First-principles data

HSE06 gives UNaO4 (space group R-3m) a D(E) averaged from about 0.4 eV below to about 0.4 eV above E_F of 0.182 states/eV per atom.